At the r2SCAN+U level, Mg₄MnV₃(PO₄)₄(OH)F₃ [P1, triclinic] shows a formation enthalpy of -2.70 eV atom⁻¹.
At the r2SCAN+rVV10 level, CuMgNiCoSe4 [I-4] shows a formation enthalpy of -0.48 eV atom⁻¹.
According to r2SCAN+rVV10, TiRuS₃ [P6₃22, hexagonal] has a formation enthalpy of -1.04 eV atom⁻¹.
According to r2SCAN+U, AgCo₂O₄ [Cm, monoclinic] has a formation enthalpy of -0.88 eV atom⁻¹.
According to r²SCAN, Th₂MnAl₃ [P6₃/mmc, hexagonal] has a formation enthalpy of -0.39 eV atom⁻¹.
According to r2SCAN+rVV10, In₂SbTe₂ [Pm, monoclinic] has a formation enthalpy of -0.32 eV atom⁻¹.
According to r²SCAN, Ba₂HfOS₃ [I4/mmm, tetragonal] has a formation enthalpy of -2.61 eV atom⁻¹.
According to r²SCAN, HfCr₄C₅ [P6₃/mmc, hexagonal] has a formation enthalpy of 0.04 eV atom⁻¹.